Computed values

Q: What does SCAN+rVV10 give for a (100) film of Ca3Mg2Al7 (about 14 Å thick (on the ordered crystal's own axes), with Ga for the outermost Al) (remark: doubtful: a label or description may not fit the structure that was computed)?
A: The work function is 3.45 eV.

Q: What does r²SCAN+rVV10 give for the (110) Co3 Cu1 Pt4 surface (P4/mmm, no. 123) (9.5 Å film)?
A: The work function is 5.14 eV.

Q: What does PBEsol give for the (010) Au1 Fe1 La3 surface (C2/m, no. 12) (7.7 Å film)?
A: The work function is 2.55 eV.

Q: What does r2SCAN give for the (110) Ca3 Co4 Ga2 surface (C2/m, no. 12) (7.6 Å film)?
A: The work function is 3.21 eV.

Task: estimate the r2SCAN result for a (110) surface slab of Cr1 Ga1 Ir1 Ru1 (about 10 Å thick, with Mo for the outermost Cr).
Answer: work function 4.84 eV

Q: What does PBEsol give for the (100) Ge1 Pt2 Sr1 Zn1 surface (I-4m2, no. 119) (8.7 Å film)?
A: The work function is 3.83 eV.

Task: estimate the HSE06 result for the (001) surface of SrGa2Al (Pnma) (11.4 Å film).
Answer: work function 3.48 eV

Q: What does PBEsol give for the (001) surface of Ta6Nb5 (C2/m) (12.4 Å film)?
A: The work function is 3.95 eV.

Q: What does r²SCAN+D3(BJ) give for a 2D sheet of Hf3 Se8 Ta1 (P2/m, no. 10) (2 layers)?
A: The work function is 5.06 eV.

Task: estimate the r2SCAN result for the (001) Mo1 Pt1 Ti3 surface (Cmcm, no. 63) (6.6 Å film).
Answer: work function 4.46 eV

Task: estimate the optB88-vdW result for a (11-20) film of ScInAl (about 14 Å thick).
Answer: work function 4.42 eV

Task: estimate the PBEsol result for the (110) Al3 V2 surface (P4/m, no. 83) (8.5 Å film).
Answer: work function 4.10 eV

Q: What does HSE06 give for the (010) Mg1 N6 Ti5 surface (C2/m, no. 12) (4.5 Å film)?
A: The work function is 3.41 eV.

Q: What does rev-vdW-DF2 give for the (110) Ag1 Al1 Hf1 Pd1 surface (F-43m, no. 216) (9.1 Å film)?
A: The work function is 4.32 eV.

Task: estimate the HSE06 result for the (110) Ir2 V1 Zn1 surface (P4/mmm, no. 123) (3.9 Å film).
Answer: work function 4.94 eV

Q: What does SOGGA give for the (010) Ag2 Ge1 Sr2 surface (C2/c, no. 15) (6.0 Å film)?
A: The work function is 2.77 eV.